First-principles data

crystal  space group  system  theory  result
Mg3Cu2Zn2P4  P-3m1  -  HISS  density of states within about 0.4 eV of the Fermi level 0.011 states/eV per atom
VCrIrSi  F-43m  -  AM05  density of states within about 0.4 eV of the Fermi level 0.530 states/eV per atom
Hf3NbCN2  I4mm  Ti incorporated on the Hf sublattice (Ti_Hf) (4-fold site), 1 in 15  PBEsol  density of states within about 0.4 eV of the Fermi level 0.423 states/eV per atom
Si2CGe  Cmm2  neutral Ge-site vacancy (V_Ge) (site 2 of 2), 32-atom cell  PBEsol  density of states within about 0.4 eV of the Fermi level 0.174 states/eV per atom
TaCo2Al  Fm-3m  Ni incorporated on the Co sublattice (Ni_Co), 1 in 16  BEEF-vdW  density of states within about 0.4 eV of the Fermi level 0.494 states/eV per atom; spin polarisation near the Fermi level 5.32 %; net spin moment of the cell 14.48 μB; largest spin moment on one atom 1.042 μB
HfZrSnN  P-6m2  neutral Hf-site vacancy (V_Hf), 32-atom cell  r2SCAN+SOC  density of states within about 0.4 eV of the Fermi level 0.389 states/eV per atom
Ti5TaIr2  P-4m2  Ni incorporated on the Ir sublattice (Ni_Ir), 1 in 8  PBEsol  density of states within about 0.4 eV of the Fermi level 1.161 states/eV per atom
VRu2Zn  P4/mmm  Hf incorporated on the vanadium sublattice (Hf_V), 25% Hf  HSE06  density of states within about 0.4 eV of the Fermi level 0.560 states/eV per atom
Ti2GaSnGe2  P1  -  PBEsol  density of states within about 0.4 eV of the Fermi level 0.383 states/eV per atom; energy of mixing from Ti2GaGe3 and Ti2GaSn3 in the Amm2 structure 38.82 meV/atom
Y6AgAuZn4  I4/mmm  -  OFR2  density of states within about 0.4 eV of the Fermi level 0.749 states/eV per atom; energy of mixing from Y3AgZn2 and Y3AuZn2 in the P4/mmm structure -1.210 meV/atom
Mg2Pd3Sn2  R3m  neutral Sn-site vacancy (V_Sn) (11-fold site), 28-atom cell  mBEEF  density of states within about 0.4 eV of the Fermi level 0.320 states/eV per atom
Ni3Al8  C2/m  -  r2SCAN  density of states within about 0.4 eV of the Fermi level 0.466 states/eV per atom
IrPdNi2Si2  P4mm  neutral Pd-on-Si antisite defect (Pd_Si) (next to 1 Ir, 4 Ni and 4 Pd), 24-atom cell  r2SCAN  density of states within about 0.4 eV of the Fermi level 0.635 states/eV per atom
L12 Fe3Ga  Pm-3m  Be incorporated on the Fe sublattice (Be_Fe), 8.33% Be  r2SCAN  density of states within about 0.4 eV of the Fermi level 0.447 states/eV per atom; spin polarisation near the Fermi level -28.93 %; net spin moment of the cell 26.21 μB; largest spin moment on one atom 2.534 μB
TiSnS3Se  Imm2  Te incorporated on the Se sublattice (Te_Se), 1 in 6  AM05  density of states within about 0.4 eV of the Fermi level 0.252 states/eV per atom
Ta2NbMoCo8  P3m1  neutral Co-site vacancy (V_Co) (site 3 of 4), 36-atom cell  r2SCAN  density of states within about 0.4 eV of the Fermi level 1.111 states/eV per atom; spin polarisation near the Fermi level -23.92 %; largest spin moment on one atom 1.784 μB
SnPtS2Te2  Imm2  Bi incorporated on the Te sublattice (Bi_Te) (next to 2 Pt and 1 Sn), 1 in 8  optB88-vdW  density of states within about 0.4 eV of the Fermi level 0.256 states/eV per atom
4H-barium ruthenate  P63/mmc  Cs incorporated on the Ba sublattice (Cs_Ba) (site 1 of 2), 1 in 8  PBEsol  density of states within about 0.4 eV of the Fermi level 0.609 states/eV per atom
Fe3Si (triiron silicide)  Fm-3m  Pd incorporated on the Fe sublattice (Pd_Fe) (next to 8 Fe), 16.7% Pd  HSE06  density of states within about 0.4 eV of the Fermi level 0.341 states/eV per atom; spin polarisation near the Fermi level -32.77 %; net spin moment of the cell 14.17 μB; largest spin moment on one atom 3.027 μB
NdOs4P12  Im-3  Ru substituting for Os, 1 in 8  HSE06  density of states within about 0.4 eV of the Fermi level 0.223 states/eV per atom; spin polarisation near the Fermi level -2.81 %; net spin moment of the cell 6.463 μB; largest spin moment on one atom 3.061 μB
Nb4Ir3Rh  Pmmm  neutral Ir-site vacancy (V_Ir) (next to 2 Ir, 8 Nb and 2 Rh), 32-atom cell  PBEsol  density of states within about 0.4 eV of the Fermi level 0.841 states/eV per atom
ScNiZn4  Pmma  -  r2SCAN+SOC  density of states within about 0.4 eV of the Fermi level 0.459 states/eV per atom
Fe6Ga2Al  C2/m  neutral Al-on-Ga antisite defect (Al_Ga), 27-atom cell  r2SCAN+rVV10  density of states within about 0.4 eV of the Fermi level 0.395 states/eV per atom; spin polarisation near the Fermi level -31.55 %; net spin moment of the cell 45.42 μB; largest spin moment on one atom 2.727 μB
ScCo2In  P4/mmm  -  PBEsol  density of states within about 0.4 eV of the Fermi level 0.505 states/eV per atom